Computed values

crystal & case & method & remark & reactive adsorption energy from the gas (negative if exothermic) [eV] \\
\hline
AlHMe2 adsorbed on Si(100)-(2×1), with one Cl on each dimer atom & coverage 0.85 per nm², reacted: split into AlCH4Cl (with Cl from the surface, on Cl) and CH3 (on Si), 1 Al-C bond opened & r²SCAN+rVV10 & not checked against measurements; counts from the monomer, though the vapour can be largely dimers; other products may be lower & -1.43 \\
EtOH adsorbed on bare TiN(111), ending in Ti & coverage 1.08 per nm², reacted: split into C2H5O (on Ti) and H (on Ti), 1 O-H bond opened & rev-vdW-DF2 & the same calculation in r2SCAN+rVV10 missed its lab check; other products may be lower & -4.30 \\
ZnEt2 adsorbed on bare Ru(0001) & coverage 0.63 per nm², reacted: split into ZnC2H5 (on Ru) and C2H5 (on Ru), 1 Zn-C bond opened & r²SCAN+rVV10 & this method missed its lab check & -2.70 \\
adsorption structure of SiCl$_{4}$ on bare, non-hydroxylated m-ZrO$_{2}$(001) & coverage 0.93 per nm², reacted: split into SiCl3 (on O and Zr) and Cl (on Zr), 1 Si-Cl bond opened & ωB97M-V//r²SCAN+rVV10 & not checked against measurements; the surface is metastable, as it has a lower form; other products may be lower & -3.66 \\
Hf(OiPr)4 adsorbed on α-cristobalite SiO2(101) with 4.9 single silanols per nm² & coverage 0.61 per nm², reacted: HfC12H29O4 (with H from the surface, on O) & HSE06-D3//r²SCAN+rVV10 & the same calculation in r2SCAN+rVV10 missed its lab check; counts from the monomer, though the vapour can be largely dimers; other products may be lower & -2.23 \\
AlMe2Cl adsorbed on Si0.5Ge0.5(100)-(2×1), with one Cl on each dimer atom & coverage 0.82 per nm², reacted: split into AlCH3Cl2 (with Cl from the surface, on Cl) and CH3 (on Si), 1 Al-C bond opened & RPBE-D3//r²SCAN+rVV10 & not checked against measurements; one random arrangement of the alloy; counts from the monomer, though the vapour can be largely dimers; other products may be lower & -1.17 \\
SiMe2(NMe2)2 adsorbed on bare AlN(10-10) & coverage 1.08 per nm², reacted: split into SiC4H12N (on Al and N) and C2H6N (on Al), 1 Si-N bond opened & HSE06-D3//r²SCAN+rVV10 & not checked against measurements; other products may be lower & -4.41 \\
SiCl$_{4}$ adsorbed on the hydroxylated (010) surface of β-Ga$_{2}$O$_{3}$ bearing 5.8 terminal OH/nm² and 5.8 bridging OH/nm² & coverage 0.73 per nm², reacted: split into SiCl3 (on O) and Cl (on Ga), 1 Si-Cl bond opened & rev-vdW-DF2//r²SCAN+rVV10 & not checked against measurements; other products may be lower & -1.62 \\
AlHMe2 adsorbed on fluorinated monoclinic HfO2(-111), with 18.3 F per nm² & coverage 0.76 per nm², reacted: split into AlCH3 (on F) and CH4 (unbound), 1 Al-H and 1 Al-C bonds opened and 1 C-H bond formed & ωB97M-V//r²SCAN+rVV10 & not checked against measurements; counts from the monomer, though the vapour can be largely dimers; the surface is metastable, as it has a lower form; other products may be lower & -1.52 \\
HfCl$_{4}$ on Mo(110) precovered with 0.5 ML O in threefold hollow sites, (2×1) cell & coverage 0.89 per nm², reacted: split into HfCl3 (on Mo and O) and Cl (on Mo), 1 Hf-Cl bond opened & rev-vdW-DF2 & not checked against measurements; other products may be lower & -2.36 \\
acetylacetone (enol) adsorbed on bare bixbyite Y2O3(111) & coverage 0.52 per nm², reacted: split into C5H7O2 (on Y) and H (on O), 1 O-H bond opened & RPBE-D3//r²SCAN+rVV10 & other products may be lower & -2.86 \\
SiHMe3 adsorbed on bare Ir(111) & coverage 0.98 per nm², reacted: split into SiC3H9 (on Ir) and H (on Ir), 1 Si-H bond opened & r²SCAN+rVV10 & this method missed its lab check; other products may be lower & -1.94 \\
SiH2Cl2 adsorbed on fluorinated rutile TiO2(110), with 5.2 terminal F and 5.2 bridging F per nm² & coverage 0.87 per nm², reacted: split into SiHF2Cl (with F2 from the surface, unbound) and HCl (unbound), 1 Si-H and 1 Si-Cl bonds opened and 1 Cl-H bond formed & r²SCAN+rVV10 & not checked against measurements; electrons probably enter the slab's conduction band, so it's sensitive to the cell and method; depends on the slab's thickness; the surface is metastable, as it has a lower form; other products may be lower & -1.88 \\
Cr(CO)$_{6}$/W(110), clean surface & coverage 0.88 per nm², reacted: split into CrC5O5 (on W) and CO (on W), 1 Cr-C bond opened & vdW-DF2 & the same calculation in r2SCAN+rVV10 missed its lab check; other products may be lower & -2.74 \\
B$_{2}$H$_{6}$ on clean C54-TiSi$_{2}$(001) & coverage 0.64 per nm², reacted: 1 of its B on 1 Ti, 1 of its B on 1 Si and 1 Ti, 3 of its H on 1 Ti, rearranged, and in the adsorbate 1 B-H bond opened & rev-vdW-DF2 & not checked against measurements; the thin slab distorts; the surface is metastable, as it has a lower form; other products may be lower & -1.38 \\
HCl adsorbed on the clean GaP(110) surface & coverage 0.80 per nm², reacted: split into Cl (on Ga) and H (on P), 1 Cl-H bond opened & rev-vdW-DF2//r²SCAN+rVV10 & the same calculation in r2SCAN+rVV10 missed its lab check; other products may be lower & -1.25 \\